First-principles data

CrTiNbN3 (space group P3m1), +2.25% biaxial strain in the (10-10) plane, other dimensions held
functional: GGA-PBEsol
D(E) averaged from about 0.2 eV below to about 0.2 eV above E_F: 0.404 states/eV per atom
spin polarisation in the vicinity of the Fermi level: -6.72 %
maximum site-projected spin moment: 2.088 μ_B
ΔE vs. the undeformed cell: 18.85 meV atom⁻¹
mean in-plane stress σ_∥ (positive = tensile): 13.79 GPa

Hg5Se3Te2 (space group Imm2), at 4 GPa
functional: GGA-PBEsol
V/N: 28.9 Å^3/atom

tetragonal WRuCu (space group I4mm, #107), (110) biaxial strain, ε_∥ = +2%, ε_⊥ = 0
functional: r²SCAN+rVV10
D(E) averaged from about 0.2 eV below to about 0.2 eV above E_F: 0.970 states/eV per atom
average electron speed at the Fermi level: 2.060 10⁵ m/s

HfTi3Ge4 (space group Pmmm), on the lattice of HfTi3Si4
functional: r²SCAN
D(E) averaged from about 0.2 eV below to about 0.2 eV above E_F: 0.439 states/eV per atom

monoclinic Ba₂Bi₂O₇ (space group C2/m, #12)
functional: HLE17
theoretical direct band gap: 1.562 eV

UBi2 (space group P4/nmm)
functional: HISS
remark: not the ground state
D(E) averaged from about 0.2 eV below to about 0.2 eV above E_F: 0.613 states/eV per atom
spin polarisation in the vicinity of the Fermi level: 1.27 %
maximum site-projected spin moment: 2.845 μ_B
observed: ordered moment 2.1 μB (Cu2Sb type, for U, neutron diffraction)

hexagonal La₂AuHgSi₂ (space group P-6m2, #187)
functional: SevenNet-0 (machine-learned potential)
remark: without LO-TO splitting
highest-frequency Γ mode without LO–TO splitting: 267 cm⁻¹

Ru2CuNiAl4 (space group P4mm)
functional: PET-OMat-S (machine-learned potential)
G_VRH: 82.71 GPa
aggregate Young's modulus Y (VRH): 211.6 GPa
elastic stiffness constant C11: 239.7 GPa
elastic stiffness constant C12: 121.3 GPa
elastic stiffness constant C13: 119.0 GPa
elastic stiffness constant C33: 237.9 GPa

tetragonal LaFe₂Zn₂C (space group P4/mmm, #123), same cell size and shape as LaRu₂Zn₂C
functional: HSE
elastic stiffness constant C44: 63.81 GPa
maximum site-projected spin moment: 2.979 μ_B

tetragonal HfFeIr₂ (space group P4/mmm, #123)
functional: RPA@PBEsol
remark: doubtful: it includes the strain energy of another functional's geometry
formation energy per atom: -0.58 eV/atom

HfCd (space group P4/nmm)
functional: SevenNet-l3i5 (machine-learned potential)
formation energy per atom: -0.10 eV/atom

VMo2 (space group P-3m1)
functional: WC
remark: doubtful: it includes the strain energy of another functional's geometry
total energy with respect to the I4/mmm structure: 14.16 meV atom⁻¹